Crystal & Symmetry & Theory & Enthalpy of formation [eV atom⁻¹] \\
\hline
trigonal Sr$_{3}$La$_{4}$O$_{9}$ & P$\bar{3}$m1 & DFT-r2SCAN & -3.40 \\
orthorhombic BaSrAgSi & Pmmn & DFT-PBE & -0.29 \\
rhombohedral KTbS$_{2}$ & R$\bar{3}$m & DFT-r2SCAN & -2.19 \\
orthorhombic KHg$_{2}$(SO$_{3}$)Cl$_{3}$ & Cmc2$_{1}$ & HSE06+D3 & -1.22 \\